Within GGA-PBEsol, a neutral S-site vacancy (site 3 of 4) in PbS$_2$Sn (C2/m) (48-atom cell) is found to have a calculated HOMO-LUMO gap of 0.000 eV.

Within GGA-PBEsol, neutral Y on the Zn site in InS$_3$YZn (Cmcm) (36-atom cell) is found to have a calculated HOMO-LUMO gap of 0.000 eV.